DFT results

We ran r2SCAN molecular dynamics on a recoiling O atom in SiO2 (low-quartz structure, supercell of 180 atoms at 0 K, struck atom bound to 2 Si and launched with 35.7 eV along [-0.37 -0.63 1 -0.83], 23° from the vector to a bonded atom, Si at forward distance 1.5 Å and lateral offset 0.6 Å, one simulation) and found that its final number of oxygen vacancies (V_O) is 0.00, its final number of silicon vacancies (V_Si) is 0.00, its final count of defect atoms (interstitials + shifted atoms + antisites) is 3, its number of same-species replacements is 0.00 and its final PKA displacement is 1.9 Å.